First-principles data

r2SCAN+rVV10 predicts that CaTe2F10 (space group C2/c, No. 15) has a nearest neighbours (Te–F) of 1.92 Å and a nearest neighbours (Ca–F) of 2.28 Å.
r2SCAN predicts that GaFeIr2 (space group Fm-3m, No. 225) has a nearest neighbours (Ir–Fe) of 2.61 Å and a nearest neighbours (Ir–Ga) of 2.61 Å.